First-principles data

Cs2NaYbF6 [Fm-3m] by DFT-PBEsol => volume 17.8 Å³ per atom
Na2Li2SrP2 [R-3m] by DFT (r2SCAN) => formation energy -0.83 eV per atom
B19 MoRh [Pmma], +2% biaxial strain in the (100) plane by DFT-PBEsol => density of states within about 0.2 eV of the Fermi level 0.852 states/eV per atom, mean Fermi velocity 4.618 10⁵ m/s, energy relative to the unstrained cell 18.69 meV/atom, mean in-plane stress, positive in tension 10.12 GPa
Na2Sc2As2O [I4/mmm] by rev-vdW-DF2 => theoretical band gap 0.00 eV
YSc2InN [P4/mmm], ε_biax = +3% in the (100) plane by DFT (LDA) => density of states within about 0.2 eV of the Fermi level 0.530 states/eV per atom
ZrNiGe4 [P4/mmm], ε_biax = +2% in the (001) plane by DFT-PBEsol => volume 17.7 Å³ per atom
MoCrPt6 [P4/mmm] by DFT-PBEsol => lattice constant a 3.894 Å, lattice constant c 7.798 Å, density 18.51 g/cm³, mean distance to the nearest neighbour 2.745 Å, shortest distance from Pt to its first shell of neighbours 2.743 Å, longest distance from Pt to its first shell of neighbours 2.768 Å
C4H20Cl6Ir2O6 [P-1], ε_biax = -0.8% in the (001) plane by HSE06+D3(BJ) => theoretical smallest direct gap 3.783 eV
CaPdMn [Imma] by DFT-PBEsol (remark: not the ground state; without LO-TO splitting) => highest zone-center phonon 249 cm⁻¹
Y2AuMg [Fm-3m] by DFT (r2SCAN) => theoretical band gap 0.00 eV
YLuN2 [P-3m1], P = 8 GPa by DFT (r2SCAN) => median energy of the optical transitions 3.657 eV
MgZnGa4O8 [Amm2] by DFT-PBEsol => formation energy -1.94 eV per atom
ZrNbO4 [R-3m], +2% strain along [0001], no Poisson relaxation by LAK => density of states within about 0.2 eV of the Fermi level 1.086 states/eV per atom
Ba2P2O7 [C2/m] by DFT (r2SCAN) => median energy of the optical transitions 12.71 eV
Lu4ZrAg5 [P4/mmm] by SevenNet-0 (machine-learned potential) => volume 22.3 Å³ per atom
MgCu2F6 [P-31m] by vdW-DF-cx => density of states within about 0.2 eV of the Fermi level 0.986 states/eV per atom, spin polarisation near the Fermi level -100 %, largest spin moment on one atom 0.736 μB